formula & space group & functional & 450 nm reflectance [%] & 550 nm reflectance [%] & 633 nm reflectance [%] & 650 nm reflectance [%] \\
\hline
LuCu$_2$ & Imma & r²SCAN & 48 & 69 & 75 & 75 \\